hexagonal Ti<sub>2</sub>AlN in P6<sub>3</sub>/mmc, MAX-phase structure, in shear on (0001) along [2-1-10], other stresses relaxed by DFT-r2SCAN (remark: not checked against measurements) -> engineering shear strain γ at the ideal shear strength 15.4 %